{"compound": "C1 O6 Sn1 Zn2", "space_group": "P2_1/m", "method": "r2SCAN+rVV10", "calculated energy gap [eV]": 2.68}
{"compound": "Cu1 Ge1 Te2", "space_group": "I-42d", "method": "r²SCAN", "ΔE_f [eV per atom]": 0.01}
{"compound": "Ca3 Ir2 Ni2 O12 Sr1", "space_group": "Pnn2", "method": "r²SCAN", "ΔE = E(FM) − E(lowest order, noncollinear included) [meV per magnetic atom]": 53}
{"compound": "Al6 N3 O1", "space_group": "P1", "method": "r²SCAN", "ρ [g/cc]": 2.98, "energy relative to competing phases [meV atom⁻¹]": 457, "cohesion energy [eV per atom]": 4.95, "DOS(E_F) [per eV per atom]": 0.07}
{"compound": "Cr2GeC (chromium germanium carbide)", "space_group": "P6_3/mmc", "lab value": "Cr2GeC (211 MAX phase, P63/mmc): shear modulus = 80 GPa, Young's modulus = 208 GPa", "method": "PBEsol", "shear modulus μ [GPa]": 80, "Young's modulus [GPa]": 212}
{"compound": "As1 Ni1 Ta1", "space_group": "Pnma", "method": "r²SCAN", "magnetization M [Bohr magnetons per atom]": 0.00}
{"compound": "Nb6 Si1", "space_group": "P4/nbm", "method": "a learned potential, on a structure that the potential relaxed and DFT didn't", "V_MLIP (MLIP-relaxed geometry, not DFT-relaxed) [A^3/atom]": 17.74, "formation energy from a machine-learning potential on its own relaxed structure without DFT relaxation [eV per atom]": 0.028, "ΔE_MLIP vs. competing phases (MLIP-relaxed, not DFT-relaxed) [meV atom⁻¹]": 301}
{"compound": "K2Mn3AlGe4", "space_group": "P4/nmm", "method": "r²SCAN", "ρ [g/cc]": 4.42, "energy relative to competing phases [meV atom⁻¹]": 106, "cohesion energy [eV per atom]": 3.19, "DOS(E_F) [per eV per atom]": 0.35}
{"compound": "La1 Mo1 N3", "space_group": "R3c", "method": "r²SCAN", "r2SCAN electronic dielectric constant": 11.79}
{"compound": "O8 Ti5", "space_group": "P1", "method": "r2SCAN+U", "mean atomic volume [A^3/atom]": 11.2}
{"compound": "S1 Sb4 Tl2", "space_group": "R-3m", "method": "r2SCAN+rVV10", "shear modulus μ [GPa]": 19, "Young's modulus [GPa]": 46}
{"compound": "ZrVO3", "space_group": "Pna21", "method": "r2SCAN+U", "mean atomic volume [A^3/atom]": 11.3}